Simulation summary

Pd$_3$MgCa$_4$ [I4/mcm]
functional: r²SCAN
volume: 23.4 Å³ per atom

Ga$_2$Pt$_4$La$_3$ [C2/m]
functional: r²SCAN
absorption of a small sphere in water (400 to 700 nm): 17 μm²/μm³
absorption of a small sphere in water (700 to 1350 nm): 6.2 μm²/μm³

NpCeNa$_2$Br$_8$ [P$\bar{1}$]
functional: r²SCAN+U
sizes of spin moments (with spin-orbit coupling, Ce): 1.00 μB
sizes of spin moments (with spin-orbit coupling, Np): 3.61 μB
net spin moment (with spin-orbit coupling): 4.87 μB per formula unit

GaAu$_2$Ba$_2$ [C2/m]
functional: r²SCAN
unscreened plasma energy of free electrons: 2.38 eV
least unscreened plasma energy over polarisations: 1.74 eV
lowest plasmon: 3.18 eV
width of clear window above plasmon: 0.00 eV
plasmonic quality −ε1/ε2 at 633 nm: 0.71
sunlight absorbed by an opaque piece: 41 %

AgLa$_2$ [P4/mmm]
functional: r²SCAN
electrons per atom (filled shells, La 5d): 2.3
band centre from the Fermi level (filled shells, La 5d): -1.10 eV
electrons per atom (filled shells, La 4f): 0.1
band centre from the Fermi level (filled shells, La 4f): -0.90 eV
electrons per atom (filled shells, Ag 4d): 9.7
band centre from the Fermi level (filled shells, Ag 4d): -5.04 eV

Lu$_2$O$_5$C [Fmm2]
functional: r²SCAN
distance to the next valence band: 0.50 eV

NiNb$_5$ [Cmmm]
functional: r²SCAN
nearest neighbours (Nb–Ni): 2.72 Å
nearest neighbours (Nb–Nb): 2.73 Å

CuSr$_2$P$_2$ [C2/m]
functional: r²SCAN
energy of formation: -1.02 eV per atom